With AM05, we obtain for monoclinic FePTe (P21/c) a calculated energy gap of 0.74 eV. Calculations on tetragonal ReCoIn (I4mm) with HSE06 hybrid DFT yield a calculated energy gap of 0.00 eV. With HSEsol, we obtain for orthorhombic TaFeN4 (P21212) a calculated energy gap of 0.00 eV. Calculations on rhombohedral Cd6S5Te (R3) with DFT (PBEsol) yield a calculated energy gap of 0.82 eV. With MVS, we obtain for trigonal Ge3S2Te4 (P3m1) a calculated energy gap of 0.00 eV. With DFT (PBEsol), we obtain for rhombohedral In4GaSb5 (R-3m) (P = 3 GPa) a calculated energy gap of 0.00 eV. In the lab, Ga0.2In0.8Sb (alloy, F-43m) at ambient pressure shows a band gap of 0.23 eV (polycrystal, 300 K, electrical and optical). Calculations on monoclinic MgHg2STe2 (Cm) (P = 0.5 GPa) with r2SCAN meta-GGA yield a calculated energy gap of 0.48 eV. With N12-SX, we obtain for orthorhombic Cd4Zn4Se7Te (Pmm2) ([001], [100] shear strain component = +1.5%) a calculated energy gap of 1.63 eV.